{"compound": "SiOCH-like methylated a-SiO2 (2.8 Si-CH3/nm², 1.4 OH/nm²) after WCl5 has reacted with surface O-H to give surface O-WCl4 and release HCl", "system": "reaction WCl4* + H2 → WHCl3* + HCl, 1.45 nm² cell", "method": "optB88-vdW//r²SCAN+rVV10", "remark": "not checked against measurements; one patch of a glass that a learned potential made; the reference surface relaxed to a lower form; the slab may have a lower form", "activation energy from the adsorbed state [eV]": 1.05, "transition-state level, with the zero of energy at the separated reactants [eV]": 1.02, "energy change of reaction from isolated reactants to adsorbed products [eV]": 0.70, "ΔE_rxn (separated reactants → separated products) [eV]": 1.09, "by-product desorption energy [eV]": 0.40}
{"compound": "bare Ru(0001)", "system": "reaction C6H17N2Si* → CH2* + C5H15N2Si* at a full inhibitor layer of bis(dimethylamino)dimethylsilane (bound by SiMe2(NMe2)2 → SiC6H17N2* + ½ H2; 1.9 per nm²), 1.57 nm² cell", "method": "optB88-vdW//r²SCAN+rVV10", "remark": "r2SCAN+rVV10 missed its lab check on layers' densities and losses", "activation barrier [eV]": 0.38}
{"compound": "clean TiN (100) facet", "system": "reaction Mo(CO)6 → Mo(CO)5* + CO* at a full inhibitor layer of pyridine (bound by pyridine → C5H4N* + ½ H2; 4.5 per nm²), 1.78 nm² cell", "method": "r²SCAN+rVV10", "remark": "not checked against measurements; from a constrained structure, not a true saddle; its electronic state is in doubt; the inhibitors move aside, over an unknown barrier", "activation energy from the adsorbed state [eV]": 4.29}
{"compound": "amorphous HfO2 surface bearing 6.7 OH groups per nm²", "system": "reaction O-H* + Mo(PhEt)2 → O-Mo(PhEt)(PhEt·H)* (Mo(PhEt)2 = bis(ethylbenzene)molybdenum), 1.19 nm² cell", "method": "r²SCAN+rVV10", "remark": "this method missed its lab check on barriers; a lower path may exist; crowded by its periodic images; one patch of a glass that a learned potential made", "activation energy from the adsorbed state [eV]": 1.63, "transition-state level, with the zero of energy at the separated reactants [eV]": 0.23}
{"compound": "clean (110) facet of W", "system": "reaction C4H12NSi* → CH3* + C3H9NSi* at a full inhibitor layer of bis(dimethylamino)dimethylsilane (bound by SiMe2(NMe2)2 → SiC4H12N* + C2H6N*; 1.3 per nm²), 1.48 nm² cell", "method": "optB88-vdW//r²SCAN+rVV10", "remark": "r2SCAN+rVV10 missed its lab check on layers' densities and losses", "activation barrier [eV]": 0.76}
{"compound": "β-Si3N4(0001) with 6.0 OH and 6.0 NH per nm², carrying the product of O-H* + Ru(PhEt)(Et-chd) → O-Ru(PhEt)(Et-chd·H)*", "system": "reaction Ru(PhEt)(Et-chd·H)* + H2 → Ru(Et-chd·H)(H2)* + PhEt (with further changes of bonds), 1.50 nm² cell", "method": "ωB97M-V//r²SCAN+rVV10", "remark": "not checked against measurements; a lower path may exist; from a constrained structure, not a true saddle; the ligand could probably leave far faster unaided; the slab has a lower form", "activation energy from the adsorbed state [eV]": 1.07, "transition-state level, with the zero of energy at the separated reactants [eV]": 0.98}
{"compound": "2×1 reconstruction of Si(100) with one NH2 and one H coadsorbed on each dimer and NH2 at the same end of every dimer in a row", "system": "reaction Si-H* + RuCp2 → Si-Ru(C5H5)* + CpH (RuCp2 = bis(cyclopentadienyl)ruthenium), 1.18 nm² cell", "method": "r²SCAN+rVV10", "remark": "this method missed its lab check on barriers", "activation energy from the adsorbed state [eV]": 2.29, "transition-state level, with the zero of energy at the separated reactants [eV]": 1.61}